Computed values

| crystal | symmetry | system | method | remark | result |
|---|---|---|---|---|---|
| intermetallic FePt6Cu | Fm-3m | neutral Fe on the Cu site, 32-atom cell | DFT (PBEsol) | not the ground state; doubtful | total magnetization of the cell 19.99 μB |
| SnTaO3 (tin tantalum oxide) | C2 | substitutional Al on the Sn site (site 2 of 2), 1 in 6 | r²SCAN+D3(BJ)-ATM | doubtful: the moment doesn't fit the electron count, so bands are partly filled on this k-mesh | total magnetization of the cell 0.556 μB; largest local spin magnetic moment μ_spin 0.025 μB |
| Li2TeI6 | - | substitutional Sb on the Te site in a sheet, 1 in 7 | PBEsol+D3 | - | total magnetization of the cell 0.998 μB; largest local spin magnetic moment μ_spin 0.112 μB |
| Al3GaB2P6 | C2 | substitutional Si on the P site (next to 2 Al and 2 B), 1 in 18 | r²SCAN+D3(BJ) | - | total magnetization of the cell 1 μB; largest local spin magnetic moment μ_spin 0.157 μB |
| Rb2PdH6 (rubidium palladium hydride) | Fm-3m | neutral H vacancy, 36-atom cell | r²SCAN+D3(BJ) | - | total magnetization of the cell 1 μB; largest local spin magnetic moment μ_spin 0.191 μB |
| Y3In3ZrTe8 | R-3m | neutral Zr-on-In antisite, 30-atom cell | MS0 | doubtful: the moment doesn't fit the electron count, so bands are partly filled on this k-mesh | total magnetization of the cell 1.946 μB; largest local spin magnetic moment μ_spin 1.139 μB |
| intermetallic CrRhPt14 | P4/mmm | neutral Pt vacancy (site 3 of 5), 32-atom cell | BEEF-vdW | doubtful | total magnetization of the cell 3.3 μB |
| CuSiO3 (copper metasilicate) | Pmma | substitutional Li on the Si site, 25% Li | HLE16 | not the ground state | total magnetization of the cell 5.025 μB; largest local spin magnetic moment μ_spin 0.910 μB |
| zinc-blende gallium antimonide | F-43m | substitutional Ni on the Ga site, 1 in 16 | r2SCAN meta-GGA | doubtful: the moment doesn't fit the electron count, so bands are partly filled on this k-mesh | total magnetization of the cell 1.889 μB; largest local spin magnetic moment μ_spin 0.900 μB |
| intermetallic Co7Al | Fm-3m | neutral B interstitial, 32-atom cell | SCAN+rVV10 | doubtful | total magnetization of the cell 42.47 μB |
| CsK2ScP2O8 | P-3m1 | Sr substituting for K, 1 in 4 | rev-vdW-DF2 | doubtful | total magnetization of the cell 0.997 μB |
| CaO (quicklime) | P63/mmc | substitutional P on the O site, 1 in 16 | DFT-LDA | - | total magnetization of the cell 1 μB; largest local spin magnetic moment μ_spin 0.741 μB |
| ilmenite-type lithium niobate | - | substitutional Sn on the Li site, 1 in 8 | r2SCAN meta-GGA | - | total magnetization of the cell 1 μB; largest local spin magnetic moment μ_spin 0.340 μB |
| InNbO4 (indium niobate) | P2/c | substitutional Lu on the Nb site, 1 in 4 | SCAN+rVV10 | - | total magnetization of the cell 2 μB; largest local spin magnetic moment μ_spin 0.603 μB |
| Sc2Bi3SbTe9 | Cm | Zr substituting for Bi (site 1 of 3), 16.7% Zr | DFT-LDA | doubtful | total magnetization of the cell 0.002 μB; largest local spin magnetic moment μ_spin 0.000 μB |
| breyite (CaSiO3) | P-1 | Hf substituting for Ca (site 2 of 3), 1 in 6 | DFT (PBEsol) | doubtful: the moment doesn't fit the electron count, so bands are partly filled on this k-mesh | total magnetization of the cell 1.888 μB; largest local spin magnetic moment μ_spin 0.685 μB |